First-principles data

Formula  System  Method  Remark  Vacuum level at the polarization's positive face minus that at its negative face [eV]
freestanding HfO2 membrane with (011) faces and 6 cation layers, derived from the polar oIII polymorph (Pca2_1)  polar axis [001], no adsorbates  r²SCAN on r²SCAN+rVV10 geometries  not checked against measurements; it may have no barrier to the lower form; only metastable  -1.31
a free-standing (011) film of 8 cation layers cut from polar orthorhombic (Pca21) Hf0.5Zr0.5O2  polar axis c, Hf and Zr in alternate planes, with 3 H2O taken up on each face and 1 × (H⁺ taken off on the positive face and H⁺ added on the negative face) per 37 Å² cell  r²SCAN on r²SCAN+rVV10 geometries  not checked against measurements; sensitive to the arrangement of H  0.83